## Al2Bi2InP (P3m1)
DFT-HSE06 results
density of states within about 0.2 eV of the Fermi energy: 0.056 states/eV per atom

## RbCaH2F (P4/mmm)
DFT-PBEsol results
calculated Eg^dir: 2.823 eV